Calculated properties

Task: estimate the r²SCAN molecular dynamics result for the recoil ejection of HfF from the surface of reconstructed F-terminated amorphous HfO₂ (outward-normal kick to HfF (2× Hf-O, 3× Hf-F surface bonds, Hf at −1.90 Å relative to the highest atom), 1.19 nm² cell area, 0 K, one trajectory, 17.19 eV recoil, fragment comprising the kicked atoms and ligands that remained bound to them, less any that dissociated) (remark: a learned potential made the glass).
Answer: kinetic energy of the departing fragment along the normal (at 168.64 fs) 1.80 eV and kinetic energy of the departing fragment along the normal (at 215.41 fs) 1.07 eV

Task: estimate the r²SCAN molecular dynamics result for the recoil ejection of AlF from the surface of clean Al(111) surface after addition of 10.9 F/nm² (outward-normal kick to AlF (4× Al-F surface bonds, Al at −1.55 Å relative to the highest atom), 0.83 nm² cell area, 0 K, one trajectory, 8.323 eV recoil, fragment comprising the kicked atoms and ligands that remained bound to them, less any that dissociated).
Answer: kinetic energy of the departing fragment along the normal (at 152.04 fs) 0.47 eV and kinetic energy of the departing fragment along the normal (at 194.54 fs) 0.22 eV